According to r2SCAN, Ti substituting for Si at the coincidence interface of C54 TiSi2(001) with Ta-terminated WC-type TaN(0001) (one antisite atom per 1.38 nm², matched at 7:19 surface cells, rotated by 4.2°, TaN strained by -1.2% and -1.8%, with a the shortest axis and c the longest) (remark: this method missed its lab check; an idealized interface, with no sites tried inside the TaN; the host has moments that may be an artifact; the conductor would break within itself first) has a change in work of separation per antisite atom from the Rice–Wang model, antisite on the TaN fracture surface, negative for embrittlement of 0.33 eV and a change in work of separation normalised per unit area, antisite on the TaN fracture surface of 0.04 J/m^2.
According to r2SCAN, an H atom (neighbours Ga at 1.63 Å (which has 3 O), In at 2.13 Å (5 O); nearest O at 2.70 and 2.80 Å) at an O vacancy holding one H (charge +1; as H on metal; the missing O was bonded to 2 In, 1 Ga and 1 Zn; nearest metals Ga at 1.7 Å, In at 2.4 Å, Zn at 2.6 Å, In at 2.8 Å and Zn at 3.2 Å) in amorphous InGaZnO4 (remark: such values missed their lab check, which had only other elements; a learned potential made the glass) has a nuclear quadrupole coupling constant C_Q of ²H of 0.071 MHz and an EFG asymmetry parameter η of 0.11.